First-principles data

A (0 1 0)-oriented surface of Ti3C2O (C2/m) (film thickness 4.5 Å) was studied in r²SCAN+D3(BJ)-ATM, where its theoretical band gap equals 0.00 eV. Within LDA (VWN), a (10-10)-oriented surface of Fr3OI (P6_3/mmc) (film thickness 14.1 Å) (remark: doubtful: it includes the strain energy of another functional's geometry) is found to have a surface formation energy of 0.13 J/m2. Mo substituting for Sn (Mo_Sn) in K2NiF4-type SnBa2O4 (1-in-5 replacement) was studied in DFT-r2SCAN, where its total magnetization of the cell equals 2 μ_B. Within DFT-HSE06, Ni2Pr2O3N (Fmmm) (remark: doubtful) is found to have a maximum local spin moment of 1.903 μ_B. Within HSE06+BSE, a (0 1 0)-oriented surface of InScN2 (Pmc2_1) (film thickness 6.1 Å) is found to have a binding energy of the lowest zero-momentum exciton of 0.925 eV and a lowest bright exciton energy of 1.993 eV. Within PET-MAD-S 1.6 (machine-learned potential), In substituting for Sn (In_Sn) in Sn2Ga3PtCa3 (P31m) (1-in-6 replacement) is found to have a ΔE_sub of 0.31 eV. Within DFT-PBEsol, the (010) surface of BaLaCuS3 (P21/m) (6.1 Å film) is found to have a CBM depth below vacuum of 2.92 eV. A (1 0 0)-oriented surface of V2Ta3C5 (C2/m) (film thickness 4.4 Å) was studied in DFT-PBEsol, where its mean density of states in a window of roughly ±0.2 eV centred on E_F equals 0.571 states/eV per atom. A neutral Si vacancy (V_Si) (site 5 of 15) in SnSi15 (P3m1) (64 atoms per supercell) was studied in DFT-HSE06, where its mean density of states in a window of roughly ±0.4 eV centred on E_F equals 0.068 states/eV per atom. Mo8V3Ti (P-4m2) was studied in DFT (LDA), where its mean density of states in a window of roughly ±0.4 eV centred on E_F equals 1.236 states/eV per atom, its spin polarisation near the Fermi level equals 5.79 % and its maximum local spin moment equals 0.383 μ_B. A (0 1 0)-oriented surface of Zn2Ir3Fe (Cmmm) (film thickness 12.7 Å) was studied in PET-OMat-S (machine-learned potential), where its surface formation energy equals 2.07 J/m2. ilmenite-type MgGeO3 (R-3) was studied in TASK, where its median energy of optical excitations equals 13.39 eV.